Compound & Space group & Case & Method & Remark & Formation energy [eV] \\
\hline
Hf1 Nb2 O8 Ti1 & Pm & neutral Nb monovacancy (V_Nb) (site 1 of 2), 24-atom cell, from the pure elements & SOGGA & doubtful: it includes the strain energy of another functional's geometry & 6.4 \\
Al1 Ca1 Ga1 S4 & Cmcm & neutral Al monovacancy (V_Al), 56-atom cell, from the pure elements & GGA-PBEsol & - & 6.1 \\
Pb4 Se1 Te3 & Pm & neutral Se-on-Te antisite defect (Se_Te) (site 2 of 3), 32-atom cell, from the pure elements & BLYP & doubtful: it includes the strain energy of another functional's geometry & -0.6 \\
P1 Pd3 Sr1 & C2/m & neutral Pd monovacancy (V_Pd) (12-fold site), 30-atom cell, from the pure elements & GGA-PBEsol & - & 1.5 \\
TaW2MoSe8 & P-6m2 & neutral Mo-on-W antisite, 36-atom cell, from the pure elements & r2SCAN-L & doubtful: it includes the strain energy of another functional's geometry & -0.4 \\
Cu1 Rh3 Y2 & R-3m & neutral Rh monovacancy (V_Rh), 24-atom cell, from the pure elements & HSE & doubtful: it includes the strain energy of another functional's geometry & 2.3 \\
Pb8S3SeTe4 & R-3m & neutral Li interstitial, 32-atom cell, from the pure elements & GGA-PBEsol & - & -0.4 \\
La6Al2O & Fm-3m & neutral La vacancy, 36-atom cell, from the pure elements & GGA-PBEsol & doubtful & 1.3 \\
Hf1 N6 Nb3 Ta2 & P-6m2 & neutral interstitial N (Nᵢ), 48-atom cell, from the pure elements & GGA-PBEsol & - & 4.2 \\
Hf5 Sn4 & P6₃/mcm & neutral Hf monovacancy (V_Hf) (7-fold site), 36-atom cell, Hf-rich & r²SCAN & - & 1.9 \\
Hf5ZrC4N2 & P3m1 & neutral C-on-N antisite (site 1 of 2), 48-atom cell, from the pure elements & PET-MAD-S 1.6 (machine-learned potential) & - & 1.7 \\
Al8 P5 Sb3 & Amm2 & neutral Sb monovacancy (V_Sb) (site 1 of 2), 32-atom cell, from the pure elements & GGA-PBEsol & - & 2.8 \\
Pt1 Ru5 & P-62m & neutral Ru monovacancy (V_Ru) (next to 2 Pt and 10 Ru), 36-atom cell, Ru-rich & HSE & doubtful: it includes the strain energy of another functional's geometry & 2.4 \\
B2 Co3 Sr1 & P6/mmm & neutral Sr monovacancy (V_Sr), 36-atom cell, from the pure elements & r2SCAN+rVV10 & - & 0.0 \\
Al2 C1 N1 Ta4 & P-3m1 & neutral N monovacancy (V_N), 32-atom cell, from the pure elements & r2SCAN-L & doubtful: it includes the strain energy of another functional's geometry & 2.1 \\
Ag8 Ga1 & I4/mmm & neutral Ga-on-Ag antisite defect (Ga_Ag) (next to 10 Ag and 2 Ga), 27-atom cell, Ga-rich & r²SCAN & - & 0.0 \\